First-principles data

At the G0W0 with spin-orbit coupling level, Mg2Si2AsP3 [C2] shows a theoretical band gap of 2.27 eV.